Calculations on the neutral Ba vacancy (V_Ba) (site 2 of 2) in Ba6S5Te (space group C2/m) (36-site supercell) with DFT-r2SCAN yield a net spin moment of the cell of 1.935 μB.
Calculations on substitutional vanadium on the W site in MoW4O12 (space group I4/mmm) (on 1 of 8 sublattice sites) with DFT-PBEsol (remark: doubtful) yield a net spin moment of the cell of 4.281 μB.
Calculations on substitutional Mo on the Cd site (Mo_Cd) in CdAs2 (space group I4122) (on 1 of 16 sublattice sites) with SCAN+rVV10 (remark: doubtful: the moment doesn't fit the electron count, so bands are partly filled on this k-mesh) yield a net spin moment of the cell of 3.752 μB and a largest spin moment on one atom of 2.892 μB.
Calculations on substitutional S on the Cl site (S_Cl) in LaRb3Cl6 (space group R-3) (on 1 of 18 sublattice sites) with DFT-r2SCAN yield a net spin moment of the cell of 1 μB and a largest spin moment on one atom of 0.785 μB.
With r2SCAN+rVV10, we obtain for substitutional Nb on the Bi site (Nb_Bi) in rhombohedral AlBiO3 (space group R3c) (on 1 of 8 sublattice sites) a net spin moment of the cell of 2 μB and a largest spin moment on one atom of 1.146 μB.
With DFT-r2SCAN, we obtain for substitutional vanadium on the Bi site in rhombohedral FeBiO3 (on 1 of 8 sublattice sites) a net spin moment of the cell of 2 μB and a largest spin moment on one atom of 3.872 μB.
With DFT-PBEsol, we obtain for the neutral Si vacancy (V_Si) (site 2 of 2) in BeMgSi2As4 (space group I-4) (64-site supercell) (remark: doubtful: the moment doesn't fit the electron count, so bands are partly filled on this k-mesh) a net spin moment of the cell of 0.693 μB and a largest spin moment on one atom of 0.049 μB.
With DFT-r2SCAN, we obtain for P substituting for O (site 1 of 6) in Zn2BiVO6 (space group P-1) (1 in 24) a net spin moment of the cell of 1 μB and a largest spin moment on one atom of 0.386 μB.
Calculations on substitutional vanadium on the Se site in GaAgSe2O8 (space group C2/m) (on 1 of 8 sublattice sites) with r2SCAN+D3(BJ) yield a net spin moment of the cell of 1 μB and a largest spin moment on one atom of 0.224 μB.
With SCAN+rVV10, we obtain for substitutional Zn on the Si site (Zn_Si) in SiO2 (space group P6322) (on 1 of 12 sublattice sites) a net spin moment of the cell of 2 μB and a largest spin moment on one atom of 0.440 μB.
With TM, we obtain for substitutional Y on the Nb site (Y_Nb) in monoclinic wolframite NbScO4 (on 1 of 4 sublattice sites) a net spin moment of the cell of 1.999 μB and a largest spin moment on one atom of 0.274 μB.
With DFT-r2SCAN, we obtain for substitutional Cu on the Zn site (Cu_Zn) (site 3 of 6) in ZnSe (space group Cm) (on 1 of 18 sublattice sites) (remark: doubtful) a net spin moment of the cell of 0.333 μB and a largest spin moment on one atom of 0.121 μB.
With DFT-r2SCAN, we obtain for neutral interstitial Cu (Cu_i) in H4MnO2Cl2 (space group C2/m) (36-site supercell) (remark: not the ground state) a net spin moment of the cell of 19.07 μB and a largest spin moment on one atom of 4.404 μB.
With SCAN+rVV10, we obtain for substitutional Tl on the Hg site (Tl_Hg) in Hg2AgBS4 (space group Pmn21) (on 1 of 8 sublattice sites) a net spin moment of the cell of 0.926 μB and a largest spin moment on one atom of 0.177 μB.
Calculations on Ge substituting for O (2-fold site) in CuSiO3 (space group Pmma) (1 in 24) with r2SCAN+rVV10 (remark: not the ground state) yield a net spin moment of the cell of 8 μB and a largest spin moment on one atom of 0.717 μB.
With r2SCAN+rVV10, we obtain for substitutional Br on the Cl site (Br_Cl) in CrAgRb2Cl6 (space group R-3) (on 1 of 18 sublattice sites) a net spin moment of the cell of 9 μB and a largest spin moment on one atom of 2.858 μB.
With PBEsol0, we obtain for Y substituting for Ra in RaAl2Te4 (space group I422) (1 in 4) (remark: doubtful) a net spin moment of the cell of 0.500 μB and a largest spin moment on one atom of 0.151 μB.
With DFT-PBEsol, we obtain for substitutional Ge on the S site (Ge_S) (site 3 of 3) in HfS3 (space group P21/m) (on 1 of 24 sublattice sites) (remark: doubtful: the moment doesn't fit the electron count, so bands are partly filled on this k-mesh) a net spin moment of the cell of 1.813 μB and a largest spin moment on one atom of 0.775 μB.
Calculations on substitutional Au on the Zn site (Au_Zn) (site 3 of 3) in InZn3ScO6 (space group R3m) (on 1 of 9 sublattice sites) with DFT-r2SCAN yield a net spin moment of the cell of 1 μB and a largest spin moment on one atom of 0.435 μB.
Calculations on the neutral Mg vacancy (V_Mg) in MgCaPO4F (space group C2/c) (48-site supercell) with DFT-PBEsol yield a net spin moment of the cell of 2 μB and a largest spin moment on one atom of 0.191 μB.
Calculations on substitutional Re on the Ge site (Re_Ge) in thortveitite-type Sc2Ge2O7 (space group C2/m) (on 1 of 6 sublattice sites) with optB88-vdW yield a net spin moment of the cell of 1 μB and a largest spin moment on one atom of 0.698 μB.
Calculations on a neutral Hf interstitial in MnHfF6 (space group Fm-3m) (32-atom cell) with DFT-r2SCAN yield a net spin moment of the cell of 24 μB and a largest spin moment on one atom of 4.413 μB.
Calculations on substitutional Ga on the Zn site (Ga_Zn) in Zn4B6O13 (space group I-43m) (on 1 of 8 sublattice sites) with DFT-PBEsol yield a net spin moment of the cell of 0.938 μB and a largest spin moment on one atom of 0.130 μB.
Calculations on substitutional Mg on the Fe site (Mg_Fe) in FeRb3O3 (space group C2/m) (on 1 of 6 sublattice sites) with DFT-PBEsol yield a net spin moment of the cell of 4.001 μB and a largest spin moment on one atom of 3.379 μB.